Simulation summary

Crystal & Space group & Case & Method & Near-Fermi-level density of states (DOS, window half-width ≈ 0.4 eV) [states/eV per atom] \\
\hline
MoTaS4 & P-6m2, hexagonal & Sb at the Ta position, Sb doping level: 25% & r²SCAN+rVV10 & 0.194 \\
Ti4Si3Ge & Fmmm, orthorhombic & neutral vacant Ge site, calculated in a cell of 32 atoms & GGA-PBE & 0.728 \\